First-principles data

4H-silicon carbide, carbon-sulfur pair (C$_\text{i}$–S$_\text{C}$), 4H polytype, charge +1, spin 1/2, on the hexagonal site of C, about C1 symmetry, nucleus: Si with 3 C at 1.80 to 1.85 Å and 1 S at 2.19 Å, 2.31 Å from the atom with the most spin by DFT-HSE06 (remark: the isotropic part lacks core polarization) → isotropic part of the ²⁹Si hyperfine tensor -57.4 MHz, b(²⁹Si) (A∥ = a + 2b) -5.38 MHz